Simulation summary

La4C2Br5 (Immm, orthorhombic) was studied in r2SCAN+rVV10, where its ratio of absorption cross-section to particle volume for a small sphere suspended in water at wavelengths of 400 to 700 nm equals 15 μm²/μm³ and its ratio of absorption cross-section to particle volume for a small sphere suspended in water at wavelengths of 700 to 1350 nm equals 4.4 μm²/μm³.
Rb2UTaS6 (R-3m, rhombohedral) was studied in r2SCAN+rVV10, where its magnitude of the U spin magnetic moment with spin-orbit coupling equals 0.97 μB.
Sr2Au7Ga2 (C2/m, monoclinic) was studied in DFT (r2SCAN), where its ratio of absorption cross-section to particle volume for a small sphere suspended in water at wavelengths of 400 to 700 nm equals 28 μm²/μm³ and its ratio of absorption cross-section to particle volume for a small sphere suspended in water at wavelengths of 700 to 1350 nm equals 4.2 μm²/μm³.
Hf2AuSb3 (P-4m2, tetragonal) was studied in hybrid DFT (HSE06), where its calculated bandgap equals 0.00 eV.